Simulation summary

[r²SCAN] Ba2XeO6 (space group Fm-3m, cubic): net moment = 0.00 μB/atom
[r²SCAN] Pd6S (space group P-3m1): net moment = 0.00 μB/atom
[r²SCAN] K2Ta3Se6 (space group P-62m, hexagonal): net moment = 0.00 μB/atom
[r²SCAN] Ti4MoB2HTe (space group I4/mcm, tetragonal): net moment = 0.00 μB/atom
[r2SCAN+rVV10] Zn2Be2SeS3 (space group P21, monoclinic): net moment = 0.00 μB/atom
[r²SCAN] BaAlSi (space group P4/nmm): net moment = 0.16 μB/atom
[r²SCAN] Hf2Ta4Rh7Sb6As (space group P1, triclinic): net moment = 0.00 μB/atom
[r²SCAN] Ni6Sn2Si (space group P-62m, hexagonal): net moment = 0.00 μB/atom
[r2SCAN+rVV10] Ba3GaSe5 (space group P-1, triclinic): net moment = 0.00 μB/atom
[r2SCAN+rVV10] SnOF2 (space group Pnma): net moment = 0.00 μB/atom
[r²SCAN] Ca3MgS4 (space group Cmmm, orthorhombic): net moment = 0.00 μB/atom
[GGA-PBEsol] Ir2Zn2B (space group P4/mbm, tetragonal): net moment = 0.00 μB/atom